{"compound": "NaLi2BiBr6", "space_group": "R3", "method": "r2SCAN shifted to the HSE06 gap with spin–orbit coupling", "long-wavelength refractive index": 2.07, "optical dielectric constant": 4.30, "refractive index at 589 nm": 2.21, "long-wavelength birefringence": 0.032, "birefringence Δn at 589 nm": 0.043, "Abbe number (ν_d)": 9.0}
{"compound": "ScPd15Zn4", "space_group": "P4/mmm", "method": "DFT (r2SCAN)", "Sc-3d N(E_F) per eV per Sc atom": 0.43, "Pd-4d N(E_F) per eV per Pd atom": 1.01, "Zn-3d N(E_F) per eV per Zn atom": 0.017}